Computed values

When the (100) SrSnP surface [P4/nmm] (t_film = 10.8 Å) is calculated with DFT (PBEsol) (remark: doubtful: the average over energy may be far from the value at the Fermi level itself, and can even change the other way), the D(E) averaged from about 0.2 eV below to about 0.2 eV above EF is 0.327 states/eV per atom.

When the (110) surface of MoSi2-type Ti2Zn [I4/mmm] (10.6 Å film) is calculated with RPBE, the D(E) averaged from about 0.2 eV below to about 0.2 eV above EF is 1.339 states/eV per atom.

We ran DFT (PBEsol) on the (112̄0) ordered In₀.₅Ga₀.₅Te surface [R3̄m] (t_film = 6.3 Å) and found that its D(E) averaged from about 0.2 eV below to about 0.2 eV above EF is 0.278 states/eV per atom.

We ran PBE+D3(BJ) on a sheet of AlNbTe₄ [P2/m] (2 ML) (remark: doubtful) and found that its D(E) averaged from about 0.2 eV below to about 0.2 eV above EF is 0.354 states/eV per atom.

We ran DFT (PBEsol) on the (100) Pt₂GaSb surface [Pmn2₁] (t_film = 5.7 Å) and found that its D(E) averaged from about 0.2 eV below to about 0.2 eV above EF is 0.564 states/eV per atom.

We ran DFT (PBEsol) on L11 NiCu [R3̄m] and found that its D(E) averaged from about 0.2 eV below to about 0.2 eV above EF is 0.904 states/eV per atom and its average vF is 3.328 10⁵ m/s.

When the (110) Fe₂CoNi surface [P4/mmm] (t_film = 8.2 Å) is calculated with DFT (PBEsol), the D(E) averaged from about 0.2 eV below to about 0.2 eV above EF is 0.812 states/eV per atom, the spin polarisation of the electronic states near the Fermi level is -62.58 % and the largest on-site spin moment is 2.932 Bohr magnetons.

We ran DFT (PBE) on the (001) B27-titanium monoboride surface (t_film = 6.8 Å) and found that its D(E) averaged from about 0.2 eV below to about 0.2 eV above EF is 0.805 states/eV per atom.

When the (010) ZrPtGe₂ surface [Pmn2₁] (t_film = 12.4 Å) is calculated with DFT (PBEsol), the D(E) averaged from about 0.2 eV below to about 0.2 eV above EF is 0.426 states/eV per atom.

We ran DFT-LDA on the (001) surface of Ru2Pt [Immm] (16.5 Å film) and found that its D(E) averaged from about 0.2 eV below to about 0.2 eV above EF is 1.352 states/eV per atom.

We ran DFT-LDA on the (110) tungsten digermanide surface [I4/mmm] (t_film = 7.0 Å) and found that its D(E) averaged from about 0.2 eV below to about 0.2 eV above EF is 0.640 states/eV per atom.

When the (11-20) surface of ZrTi2 [P-6m2] (11.7 Å film) is calculated with DFT-LDA, the D(E) averaged from about 0.2 eV below to about 0.2 eV above EF is 1.548 states/eV per atom.

When the (001) Ta₂NbGe₆ surface [C222] (t_film = 20.5 Å) is calculated with DFT (PBE), the D(E) averaged from about 0.2 eV below to about 0.2 eV above EF is 0.571 states/eV per atom.

When TiGaSb [Fdd2] is calculated with DFT (PBEsol), the D(E) averaged from about 0.2 eV below to about 0.2 eV above EF is 0.389 states/eV per atom.

We ran r²SCAN+SOC on the (0001) SnAl₂ surface [P6₂22] (t_film = 13.0 Å) and found that its D(E) averaged from about 0.2 eV below to about 0.2 eV above EF is 0.439 states/eV per atom.

When the (112̄0) SnPbGe₂ surface [P3m1] (t_film = 6.7 Å) is calculated with PBE+D3(BJ), the D(E) averaged from about 0.2 eV below to about 0.2 eV above EF is 0.498 states/eV per atom.

We ran DFT (PBE) on the (110) bct tin surface [I4/mmm] (t_film = 15.1 Å) and found that its D(E) averaged from about 0.2 eV below to about 0.2 eV above EF is 0.524 states/eV per atom.

We ran DFT (r2SCAN) on the (010) surface of RuCuBC [Amm2] (7.0 Å film) and found that its D(E) averaged from about 0.2 eV below to about 0.2 eV above EF is 0.657 states/eV per atom.

We ran PW91 on CoNiSi2 [P21] and found that its D(E) averaged from about 0.2 eV below to about 0.2 eV above EF is 0.402 states/eV per atom.

We ran WC on the (100) LaCuAl₃ surface [I4mm] (t_film = 10.6 Å) and found that its D(E) averaged from about 0.2 eV below to about 0.2 eV above EF is 0.511 states/eV per atom.

We ran DFT (PBE) on the (111) cubic lutetium dihydride surface (t_film = 14.5 Å) and found that its D(E) averaged from about 0.2 eV below to about 0.2 eV above EF is 0.161 states/eV per atom.

When Y₂Sc₂Si₃ [P6̄m2] is calculated with DFT (r2SCAN) (remark: doubtful), the D(E) averaged from about 0.2 eV below to about 0.2 eV above EF is 0.460 states/eV per atom.

When NaAlGe [P4/nmm] is calculated with MS2, the D(E) averaged from about 0.2 eV below to about 0.2 eV above EF is 0.128 states/eV per atom.

When the (001) surface of IrCo [C2/m] (12.9 Å film) is calculated with RPBE, the D(E) averaged from about 0.2 eV below to about 0.2 eV above EF is 1.446 states/eV per atom, the spin polarisation of the electronic states near the Fermi level is -15.72 % and the largest on-site spin moment is 1.645 Bohr magnetons.